Calculated properties

Task: estimate the r²SCAN on HSE06 geometries result for the Fe_Al defect in α-Al2O3 [R-3c] (charge 0, spin 5/2, about C3 symmetry, nucleus: Al with 6 O at 1.85 to 1.98 Å, 3.47 Å from the atom with the most spin, mean of 3 alike) (remark: the isotropic part lacks core polarization).
Answer: isotropic ²⁷Al HFCC 1.18 MHz and ²⁷Al anisotropic hyperfine constant b (A∥ = a + 2b) 0.59 MHz

Q: What does transition-state theory on rev-vdW-DF2//r²SCAN+rVV10 give for the reaction ZnEt2 → ZnEt* + Et* (ZnEt2 = diethylzinc) at a full inhibitor layer of aniline (bound by aniline → C6H6N* + ½ H2; 2.6 per nm²), less one molecule per cell, on clean (110) surface of molybdenum (cell footprint 1.54 nm², gas pressure set to 10 Pa) (remark: not checked against measurements; from a constrained structure, not a true saddle; with estimated vibrations)?
A: The log10 of the net rate per site in s⁻¹ at 150 °C, ignoring competing reactions is 4.4, the log10 of the net rate per site in s⁻¹ at 250 °C, ignoring competing reactions is 4.3 and the log10 of the net rate per site in s⁻¹ at 350 °C, ignoring competing reactions is 3.4.

Q: What does HSE06 on r²SCAN+rVV10 geometries give for zinc blende GaN with B on 25% of the cation sites (stress-free, one quasi-random Ga36B12N48 cell) (remark: not checked against measurements)?
A: The energy difference from the wurtzite phase, E − E_wurtzite is 18.9 meV per formula unit.

Q: What does transition-state theory on rev-vdW-DF2//r²SCAN+rVV10 give for the reaction HfCp(NMe2)3 → Hf(C5H5)(NMe2)2* + NMe2* (HfCp(NMe2)3 = (cyclopentadienyl)tris(dimethylamido)hafnium) at a full inhibitor layer of CF3COOH (bound by CF3COOH → C2O2F3* + ½ H2; 6.3 per nm²), less one molecule per cell, on clean (0001) surface of ruthenium (cell footprint 1.57 nm², gas pressure set to 10 Pa) (remark: not checked against measurements; an unconfirmed saddle; the adsorbed precursor is ionized, so this holds only at about one per cell; the inhibitors move aside, over an unknown barrier; with estimated vibrations)?
A: The lg(k/s⁻¹) for the reaction starting from the adsorbed state, 250 °C is -10.7.

Q: What does PBE0-D3(BJ)//ωB97X-D3(BJ) give for the gas-phase dissociative electron attachment e⁻ + ZnMe(NSi2H6) → ZnMe + NSi2H6⁻ (remark: not checked against measurements)?
A: The thermodynamic threshold (T = 0 K) is 1.07 eV.

Q: What does r²SCAN + Boltzmann transport with electron-phonon scattering give for tetragonal Ta2Si [I4/mcm] (remark: this method missed its lab check on Hall coefficients for a constant mean free path)?
A: The ordinary RH (B ∥ a, B → 0, 295 K) is -3.30 ×10⁻¹⁰ m³/C, the ordinary weak-field Hall coefficient at 295 K with the field along the c axis (negative for electron-like carriers) is -10.2 ×10⁻¹⁰ m³/C, the ordinary ⟨RH⟩ (295 K, B → 0, orientation average) is -5.59 ×10⁻¹⁰ m³/C and the 295 K Hall mobility calculated from directional means (phonon scattering only) is 15 cm²/(V s).

Q: What does HSE06 on r²SCAN geometries give for a Zn atom (neighbours O at 1.99, 2.01 and 2.01 Å; nearest metal Zn at 2.65 Å; 1.86 Å from the defect) with the most spin in its sphere at an O vacancy (charge +1; the missing O was bonded to 1 Ga and 3 Zn; nearest metals Zn at 1.8 Å, Zn at 1.9 Å, Zn at 2.6 Å, Ga at 3.0 Å and In at 3.4 Å) in InGaZnO4 (amorphous) (remark: not checked against measurements; a learned potential made the glass; the isotropic part lacks core polarization; this form is never the stable one in HSE06)?
A: The isotropic HFCC of ⁶⁷Zn is 375 MHz, the zinc-67 principal hyperfine parameter A of smallest magnitude is 364 MHz, the principal ⁶⁷Zn HFCC (middle in magnitude) is 365 MHz and the principal ⁶⁷Zn hyperfine coupling constant of largest magnitude is 395 MHz.

Task: estimate the r²SCAN+rVV10 result for the etch step *IrF3 + *F → IrF4(g) (the Ir is an adatom, and takes F from the terrace) on Ir(111) with 1.0×10¹⁴ F/cm² on its terrace (periodic surface cell, 1.02 nm² in area) (remark: not checked against measurements; a higher saddle may lie on the way; the open-shell product is less sure).
Answer: effective activation energy Ea,eff (largest uphill climb from any state to a later one, desorption included) 3.26 eV

Q: What does transition-state theory on ωB97M-V//r²SCAN+rVV10 give for the reaction Ru(C6H6)(chd) → Ru(C6H6)* + chd (with further changes of bonds; Ru(C6H6)(chd) = (benzene)(1,3-cyclohexadiene)ruthenium) on amorphous SiO2 surface with an OH density of 4.1 nm⁻² (cell footprint 1.45 nm², gas pressure set to 10 Pa) (remark: r2SCAN+rVV10 missed its lab check on sticking probabilities; a lower path may exist; one patch of a glass that a learned potential made; other bonds change too; the products lie above the transition state; the slab has a lower form)?
A: The Arrhenius activation energy of the surface reaction starting from the adsorbed state at 250 °C is 1.73 eV, the lg(k/s⁻¹) for the reaction starting from the adsorbed state, 250 °C is -3.9 and the log10 of the reactive sticking probability at 250 °C is -11.9.

Task: estimate the r²SCAN result for the polar Pca2₁ phase of ZrO2 with 6.25 cat.% Y and compensating vacancies on 1.56% of O sites (epitaxially strained to the (111) plane of the polar phase at -1% biaxial strain, in its own lowest-energy orientation, single Zr30Y2O63 SQS) (remark: not checked against measurements).
Answer: energy relative to the polar o-phase (Pca2_1) film -0.2 meV per formula unit

Q: What does r²SCAN+rVV10 give for Br-covered TiN(100) at a coverage of 16.8 Br atoms/nm², starting from the clean surface (periodic surface cell, 0.71 nm² in area) (remark: a rebuilt layer, which a real surface needn't reach; the slab may be too thin)?
A: The electronic work function is 5.26 eV and the ΔWF vs. unmodified surface is 2.46 eV.

Q: What does one-shot HSE06 on r²SCAN+rVV10 orbitals and geometries give for a (10-10)-cut slab of B4 (wurtzite, P63mc) AlN with 2 cationic layers and vacuum on both sides (clean slab) (remark: this method missed its lab check; it may have no barrier to the lower form; only metastable; the k-mesh can miss a band edge)?
A: The IE from the bulk valence band edge (two-face mean) is 6.78 eV.

Task: estimate the scalar-relativistic r²SCAN result for the S + Ru system (two neutral atoms in free space) (energetically lowest electronic state obtained).
Answer: energy of the highest occupied orbital at an internuclear distance of 0.25 Å -5.65 eV, energy of the highest occupied orbital at an internuclear distance of 0.3 Å -5.83 eV, energy of the highest occupied orbital at an internuclear distance of 0.35 Å -5.30 eV, energy of the highest occupied orbital at an internuclear distance of 0.4 Å -5.25 eV, energy of the highest occupied orbital at an internuclear distance of 0.45 Å -5.06 eV and energy of the highest occupied orbital at an internuclear distance of 0.5 Å -4.79 eV

Q: What does PBEsol on r²SCAN geometries give for an Rh atom dissolved interstitially in amorphous Si3N4 (cell average, taking the minimum-energy configuration from each cell) (remark: not checked against measurements; a learned potential made the glass; the guest binds to a flaw of the glass in some cells; this method may prefer other sites)?
A: The charge-state transition level (+/-) referenced to the VBM is 1.32 eV.

Q: What does CCSD(T)//ωB97X-D3(BJ) give for gaseous PhNO2 (name: nitrobenzene)?
A: The first vertical ionization energy is 10.13 eV, the adiabatic ionisation energy is 9.89 eV and the AEA is 0.96 eV.

Task: estimate the RPBE-D3//r²SCAN+rVV10 result for MeOH adsorbed on bare rutile SnO2(110) (molecular adsorbate, areal density 0.78 nm⁻²) (remark: depends on the slab's thickness).
Answer: Ead (negative values indicate attraction to the surface) -1.44 eV

Task: estimate the r²SCAN on r²SCAN+rVV10 geometries result for the reaction Si-CH3 + H2O → Si-OH + CH4 of one molecule with one Si-CH3 bond in Si27C18O45H54 model of porous organosilicate glass (SiCOH) with two methyls for every three silicon atoms (for one 1.84 Å Si–C bond selected for low transition-state energy, attacked Si coordinated by 3 O and 1 C, leaving C by 3 H and 1 Si, at 110°, 111° and 111° to the breaking bond) (remark: not checked against measurements; the glass is a bond-switching model; includes a lasting rearrangement of the glass).
Answer: relative energy ΔE of the reactant complex (free gas + empty glass = 0) -0.25 eV

Task: estimate the r²SCAN ΔSCF on r²SCAN+rVV10 geometries result for a surface Co atom (bonded to 2 H and 9 Co; 0.1 Å above the adsorbate-free surface's top heavy atom) beside reacted CoCp2 (split into C10H8Co (on Co) and 2 × H (on Co)) on pristine cobalt (0001) substrate (areal coverage of 1.19 per square nanometer) (remark: its lab check passed, but had no case like this; its calibration, in a metal, may not carry over; other products may be lower; about the mean of a spin-split line).
Answer: Co 2p3/2 binding energy (referenced to the Fermi level, calibrated to one measured line) 778.36 eV

Task: estimate the r²SCAN result for N on O's site in amorphous In-Zn oxide (In:Zn = 5:1) (at an O site originally bonded to Zn at 1.87 Å, Zn at 1.91 Å, In at 2.03 Å) (remark: a learned potential made the glass; not checked against measurements, and a related check on crystals missed; one site in one model; in a larger cell the conduction band may take its electrons).
Answer: charge-state transition level (+/-) referenced to the VBM 1.10 eV

Task: estimate the GGA-PBEsol result for Cl substituting for Si at the (114)[1-10] symmetric tilt grain boundary in C11b WSi2 (one solute atom per 0.82 nm²) (remark: not checked against measurements).
Answer: ΔW_sep per solute atom (Rice-Wang), solute at the most stable site of either fracture surface, negative for embrittlement -3.54 eV

Q: What does CCSD(T)//PBE0-D3(BJ) give for the gas-phase reaction ZrI4 + H2S → ZrI3(SH) + HI (remark: not checked against measurements; the barrier from the reactants' complex may be much higher)?
A: The enthalpy of activation at 298 K (one step, relative to separated reactants) is 68.7 kJ mol⁻¹.

Task: estimate the r²SCAN+rVV10 result for the reaction Si-CH3 + H2 → Si-H + CH4 of one molecule with one Si-CH3 bond in organosilicate glass (SiCOH) with CH3/Si = 1 (Si22C22O33H66 model) (attack on Si bonded to 3 O and 1 C, cleaving one typical 1.84 Å bond to C that carries 3 H and 1 Si, at 110°, 111° and 113° to that bond) (remark: the glass is a bond-switching model).
Answer: calculated Γ-point band gap of the cell before the molecule is introduced 5.91 eV, calculated cell bandgap at the Γ point with the molecule adjacent, prior to reaction 5.98 eV, calculated supercell bandgap at the Γ point in the transition state 4.75 eV and calculated Γ-point band gap of the product supercell 5.95 eV

Q: What does rev-vdW-DF2 give for solid Ru(C7H4BrO2)(acac)2 (C7H4BrO2 has SMILES O=c1ccc(Br)ccc1[O-]) (molecular crystal, space group P21, 2 formula units per primitive cell)?
A: The calculated density is 1.840 g cm⁻³ and the lattice repeat distance along the unique axis is 7.789 Å.

Q: What does LAK give for a W(110)/a-Al2O3/W(110) stack with 6.2 additional O atoms per nm² (int. 2) (remark: one small model of the interface; the same calculation in HSE06 failed its lab check)?
A: The electron barrier height ΦB,n at the electrode/oxide interface is 1.25 eV.

Q: What does HSE give for the Rh_W defect in 2H-WS2 (remark: a charge may not be stable)?
A: The most positive thermodynamically stable charge state is 1 e.

Q: What does ωB97M-V/SMD//B3LYP-D4 with 12 explicit outer waters and a learned potential's vibrations give for the aqueous conversion of [Mo(OH)4(H2O)2] (octahedral, triplet) to [Mo(OH)4(H2O)] (trigonal bipyramidal, triplet) (balanced by liquid water) (remark: not checked against measurements; unsure by about 10 kJ/mol)?
A: The standard Gibbs energy change at 25 °C is 23.0 kJ mol⁻¹.

Task: estimate the PBE0-D3(BJ)//ωB97X-D3(BJ) result for the gas-phase reaction Si(CH3)3(OCH3) + SiH(NH2)3 → SiH(CH3)3 + Si(NH2)3(OCH3) (second reactant: a molecular model of a hydride on nitride; surface modeled: silicon nitride) (remark: not checked against measurements).
Answer: activation enthalpy at 298 K relative to the separated reactants on the singlet surface 97.9 kJ mol⁻¹

Task: estimate the GGA-PBEsol result for tetragonal CaGa2Al2 [I4/mmm] (geometry optimized at the r²SCAN level).
Answer: ρλ along the a axis at constant λ 13.8 ×10⁻¹⁶ Ω m², ρλ along the c axis at constant λ 32.3 ×10⁻¹⁶ Ω m² and resistivity scaling figure of merit ρλ (constant-λ approximation, from orientation-averaged σ) 17.1 ×10⁻¹⁶ Ω m²

Task: estimate the r²SCAN+rVV10//rev-vdW-DF2 result for the reaction AlH3(N(CH3)3)* → AlH3* + N(CH3)3* on Al-terminated θ-CuAl2(001) precovered with 8.2 Cl per nm² (slab area 1.46 × 10⁻¹⁴ cm² per cell) (remark: the same calculation in rev-vdW-DF2 missed its lab check on clean surfaces' barriers; the surface itself rearranges; no saddle, and the path may rise further).
Answer: proposed-path barrier height above the adsorbed initial state 1.52 eV

Task: estimate the HSE result for adsorbed Se atom (Se_ad) on free-standing monolayer 1T-SnSe2 (remark: not checked against measurements).
Answer: E_form of the neutral state, Se-rich limit (μ_Se = bulk Se) 0.83 eV, defect formation energy in the neutral charge state, Sn-rich limit 1.44 eV and defect formation energy in the neutral charge state, Se-rich limit 0.83 eV

Task: estimate the r²SCAN + transition-state theory with r²SCAN vibrations result for an extra Sc atom adsorbed on the terminating Sc/Si layer of CrB-type ScSi(010) (lowest-energy termination, no surface reconstruction) (remark: this method missed its lab check on pure metals' adatoms; uses lower magnetic states in which it wasn't relaxed).
Answer: lg D_defect (D in cm²/s, 300 °C, along [001]) -4.6, log10 of the surface-layer thickness–diffusivity product for mass transport (δD, cm^3 s^-1), 100 °C, along [001], at exact stoichiometry -49.7, log10 of the surface-layer thickness–diffusivity product for mass transport (δD, cm^3 s^-1), 300 °C, along [001], at exact stoichiometry -35.5 and log10 of the surface-layer thickness–diffusivity product for mass transport (δD, cm^3 s^-1), 400 °C, along [001], at exact stoichiometry -31.6

Q: What does CCSD(T)//ωB97X-D3(BJ) give for the gas-phase dissociative ionization e⁻ + CpH → Cp + H⁺ + 2 e⁻ (parent molecule: cyclopentadiene)?
A: The thermodynamic threshold (T = 0 K) is 17.09 eV.